{"formula": "MgTiO3", "sg": "Cmcm", "xc": "r²SCAN+D3(BJ)", "harmonic mean of the directional hole effective masses [m₀]": 0.788}
{"formula": "RbBaBi", "sg": "P4/nmm", "xc": "MGGAC", "remark": "doubtful", "harmonic mean of the directional hole effective masses [m₀]": 1.195}
{"formula": "Cd2Zn3SSe4", "sg": "Cm", "xc": "GGA-PBEsol", "harmonic mean of the directional hole effective masses [m₀]": 0.221, "Hill-averaged shear modulus GH [GPa]": 23.07, "Hill Young's modulus EH [GPa]": 61.48, "highest zone-center phonon frequency of the computed cell [cm⁻¹]": 308.0, "VRH Poisson's ratio": 0.333, "longitudinal sound velocity vl (polycrystalline) [km s⁻¹]": 4.142}
{"formula": "Fr3HBrCl", "sg": "C2/m", "xc": "HSE", "remark": "doubtful", "harmonic mean of the directional hole effective masses [m₀]": 6.650}